We ran DFT-PBEsol on Mg2Cd6Se4Te3S (Cm, no. 8) and found that its average bond length from Te to its 4 closest atoms is 2.760 Å and its average bond length from S to its 4 closest atoms is 2.535 Å. We ran optB88-vdW on a neutral tungsten vacancy (next to 6 Se) in ordered WS0.5Se1.5 (P3m1, no. 156) (24-atom cell) (remark: doubtful: the moment doesn't fit the electron count, so bands are partly filled on this k-mesh) and found that its net magnetic moment of the simulation cell (spin only) is 0.752 μ_B and its max. atomic spin moment ms is 0.097 μ_B. When Nb2V2CN3 (Imm2, no. 44) is calculated with MACE-MPA-0 (machine-learned potential), the lowest zone-center optical phonon frequency (negative if imaginary) is 154.4 cm^-1. We ran MACE-MPA-0 (machine-learned potential) on Cs2Cd2I5Br (I4/mmm, no. 139) and found that its incompressibility is 20 GPa.